First-principles data

Task: estimate the transition-state theory on ωB97M-V//r²SCAN+rVV10 result for tricarbonyl(trimethylenemethane)ruthenium adsorbed on a full inhibitor layer of bis(dimethylamino)dimethylsilane (bound by SiMe2(NMe2)2 + H* → SiC4H12N* + C2H7N; 0.7 per nm²) on methylated amorphous SiO2 (a model of SiOCH), with 2.8 Si-CH3 and 1.4 OH per nm² (1.45 nm² cell, gas at 10 Pa) (remark: not checked against measurements; one patch of a glass that a learned potential made; the slab may have a lower form; with estimated vibrations).
Answer: lg θ<sub>eq</sub> for molecular adsorption at 250 °C, with no reactions considered -8.5

Task: estimate the TASK result for a near-interfacial H_i defect in the SiO<sub>2</sub>-on-Si(001) structure (model #2) (5.3 Å into the amorphous SiO2 from interface 1, bonded to 1 O at charge +1, bonded to 1 Si at charge -1) (remark: one site in one model; its depth differs with its charge; the same calculation in HSE06 missed its lab check).
Answer: E<sub>t</sub> − E<sub>v</sub> (+1/-1), Si 0.58 eV

Q: What does transition-state theory on optB88-vdW//r²SCAN+rVV10 give for the reaction [C2H3O2]* + RuCp2 → C5H5* + [C2H3O2]Ru(C5H5)* (RuCp2 = bis(cyclopentadienyl)ruthenium) at a full inhibitor layer of acetic acid (bound by AcOH → C2H3O2* + ½ H2; 7.6 per nm²) on bare Ru(0001) (1.57 nm² cell, gas at 10 Pa) (remark: not checked against measurements; from a constrained structure, not a true saddle; with estimated vibrations)?
A: The Arrhenius activation energy at 250 °C, relative to the adsorbed state is 6.05 eV, the log10 of the first-order rate constant for reaction of the adsorbed species, in s⁻¹, at 250 °C is -46.2 and the log10 of the reactive uptake coefficient at 250 °C is -59.1.

Q: What does ωB97M-V//r²SCAN+rVV10 give for HCl on clean amorphous InGaZnO<sub>4</sub> (coverage 0.86 per nm², reacted: split into Cl (on Zn) and H (on O), 1 Cl-H bond opened) (remark: not checked against measurements; one small patch, and a learned potential made the glass; other products may be lower)?
A: The ΔE<sub>ads</sub>, reactive, from the gas phase (exothermic < 0) is -2.65 eV.

Q: What does r²SCAN ΔSCF on r²SCAN+rVV10 geometries give for a surface Si atom (bonded to 3 Si, and to I of the adsorbate; 0.3 Å below the adsorbate-free surface's top heavy atom; one of 4 alike) beside reacted SiI4 (split into I2Si (on Si) and 2 × I (on Si)) on bare Si(100), with buckled dimers (p(2×2)) (coverage 0.85 per nm²) (remark: its lab check passed, but had no case like this; other products may be lower)?
A: The Si 2p3/2 XPS peak position on a binding-energy scale zeroed at the adsorbate-free surface's vacuum level and calibrated with one measured line is 104.88 eV, the ΔE<sub>B</sub>(Si 2p3/2) relative to the substrate line is 0.64 eV, the initial-state component of the Si 2p3/2 binding energy shift with respect to the substrate line is 0.60 eV and the ΔBE_final(Si 2p3/2) vs. substrate peak is 0.04 eV.

Q: What does ωB97X-D3(BJ) give for gaseous TaClBr2 (name: dibromochlorotantalum) (remark: a ground state's spin is unsure)?
A: The zero-point energy is 0.069 eV.

Q: What does HSE give for the (100) twin boundary in monoclinic HfO2 (remark: from thin grains and few k-points, so it can be tenths of an eV off)?
A: The theoretical bandgap is 5.67 eV, the highest occupied level relative to the bulk valence band maximum is 0.01 eV and the lowest unoccupied state energy referenced to the bulk conduction-band minimum is 0.00 eV.

Q: What does transition-state theory on r²SCAN+rVV10 give for the reaction Hf(NEtMe)4 → Hf(NEtMe)3* + NEtMe* (Hf(NEtMe)4 = tetrakis(ethylmethylamido)hafnium) at a full inhibitor layer of butylphosphonic acid (bound by BuPO3H2 → PC4H10O3* + ½ H2; 5.4 per nm²), less one molecule per cell, on bare W(110) surface (1.48 nm² cell, gas at 10 Pa) (remark: not checked against measurements; a surface atom is drawn up, over an unknown barrier; from a constrained structure, not a true saddle; its electronic state is in doubt; the final products' energy is unknown; the inhibitors move aside, over an unknown barrier; the reference layer relaxed to a lower form; with estimated vibrations)?
A: The log10 of the net rate per site in s⁻¹ at 150 °C, ignoring competing reactions is -140.4, the log10 of the net rate per site in s⁻¹ at 250 °C, ignoring competing reactions is -114.9 and the log10 of the net rate per site in s⁻¹ at 350 °C, ignoring competing reactions is -97.6.